compound; system; method; remark; energy relative to the polar form [meV per 8-atom cell]
an NbOI2-type monolayer of NbOI2; at +4% biaxial strain, in a form with no polar shift, on the polar form's lattice; HSE06 on r2SCAN+rVV10 geometries; not checked against measurements; 479.86